DFT results

Calculations on Lu-doped monoclinic HfO2 (P21/c) with Lu on 6.25% of cation sites and charge-compensating vacancies on 1.56% of O sites (clamped to the polar phase's (001) plane at -2% biaxial strain, in its own lowest orientation, one quasi-random Hf30Lu2O63 cell) with r2SCAN+rVV10 yield an ECN(Lu) of 6.2, an average first-shell bond length of Lu of 2.180 Å, an ECN(Hf) of 6.6, an average first-shell bond length of Hf of 2.106 Å, an ECN(O) of 3.4 and an average first-shell bond length of O of 2.109 Å.